When Mg2Cd2Zn3O7 (R3m) (+1.2% equibiaxial strain in (0001)) is calculated with SevenNet-0 (machine-learned potential), the average volume per atom is 13.8 Å^3/atom.
We ran DFT (PBE) on AuIn4 (Ccce) and found that its theoretical energy gap is 0.00 eV.
When Zn2SSe (P-4m2) (+1% equibiaxial strain in (001)) is calculated with DFT (PBEsol), the theoretical direct gap Eg,dir is 1.527 eV.
When Cd5Zn5S2Te8 (Cm) is calculated with Stillinger-Weber (force field), the incompressibility is 52 GPa.